Simulation summary

Calculations on Ti2Ni2Ir2ZnAl in P-4m2 with DFT (r2SCAN) yield an absorptive part of the interband relative permittivity at 3 eV of 18 and an absorptive part of the interband relative permittivity at 5 eV of 8.6.
Calculations on Fe$_4$Rh in C2/m with DFT (r2SCAN) yield an absorptive part of the interband relative permittivity at 3 eV of 18 and an absorptive part of the interband relative permittivity at 5 eV of 6.7.
With DFT (r2SCAN), we obtain for G-phase Ge$_7$Mg$_6$Ni$_{16}$ an absorptive part of the interband relative permittivity at 0.5 eV of 91, an absorptive part of the interband relative permittivity at 0.75 eV of 74, an absorptive part of the interband relative permittivity at 1 eV of 39, an absorptive part of the interband relative permittivity at 1.25 eV of 33, an absorptive part of the interband relative permittivity at 1.5 eV of 26 and an absorptive part of the interband relative permittivity at 2 eV of 14.
With DFT (r2SCAN), we obtain for AgS in P6$_3$/mmc an absorptive part of the interband relative permittivity at 0.5 eV of 12, an absorptive part of the interband relative permittivity at 0.75 eV of 3.3, an absorptive part of the interband relative permittivity at 1 eV of 0.97, an absorptive part of the interband relative permittivity at 1.25 eV of 0.33, an absorptive part of the interband relative permittivity at 1.5 eV of 0.63 and an absorptive part of the interband relative permittivity at 2 eV of 3.7.
Calculations on CaCu$_4$Pd$_8$ in I4/mmm with DFT (r2SCAN) yield an absorptive part of the interband relative permittivity at 3 eV of 14 and an absorptive part of the interband relative permittivity at 5 eV of 4.8.
With DFT (r2SCAN), we obtain for Pd3SnSb2 in P21/m an absorptive part of the interband relative permittivity at 0.5 eV of 100, an absorptive part of the interband relative permittivity at 0.75 eV of 49, an absorptive part of the interband relative permittivity at 1 eV of 35, an absorptive part of the interband relative permittivity at 1.25 eV of 30, an absorptive part of the interband relative permittivity at 1.5 eV of 25 and an absorptive part of the interband relative permittivity at 2 eV of 18.
Calculations on AsC$_3$Nb$_4$ in P6$_3$/mmc with DFT (r2SCAN) yield an absorptive part of the interband relative permittivity at 0.5 eV of 58, an absorptive part of the interband relative permittivity at 0.75 eV of 44, an absorptive part of the interband relative permittivity at 1 eV of 39, an absorptive part of the interband relative permittivity at 1.25 eV of 42, an absorptive part of the interband relative permittivity at 1.5 eV of 38 and an absorptive part of the interband relative permittivity at 2 eV of 31.
Calculations on Ga$_5$Ge$_2$Y$_4$ in P2/m with DFT (r2SCAN) yield an absorptive part of the interband relative permittivity at 0.5 eV of 55, an absorptive part of the interband relative permittivity at 0.75 eV of 41, an absorptive part of the interband relative permittivity at 1 eV of 32, an absorptive part of the interband relative permittivity at 1.25 eV of 24, an absorptive part of the interband relative permittivity at 1.5 eV of 18 and an absorptive part of the interband relative permittivity at 2 eV of 16.
Calculations on Au$_4$In$_2$LaMg in R$\bar{3}$m with DFT (r2SCAN) yield an absorptive part of the interband relative permittivity at 3 eV of 10 and an absorptive part of the interband relative permittivity at 5 eV of 5.2.
Calculations on Y3Ni3Ir in Cmcm with DFT (r2SCAN) yield an absorptive part of the interband relative permittivity at 3 eV of 14 and an absorptive part of the interband relative permittivity at 5 eV of 6.8.
Calculations on AsPdSr in P$\bar{6}$m2 with DFT (r2SCAN) yield an absorptive part of the interband relative permittivity at 3 eV of 5.3 and an absorptive part of the interband relative permittivity at 5 eV of 5.4.
Calculations on NaAgCl5 in C2/c with r²SCAN+rVV10 yield an absorptive part of the interband relative permittivity at 0.5 eV of 0.99, an absorptive part of the interband relative permittivity at 0.75 eV of 0.23, an absorptive part of the interband relative permittivity at 1 eV of 0.11, an absorptive part of the interband relative permittivity at 1.25 eV of 0.63, an absorptive part of the interband relative permittivity at 1.5 eV of 1.1 and an absorptive part of the interband relative permittivity at 2 eV of 2.4.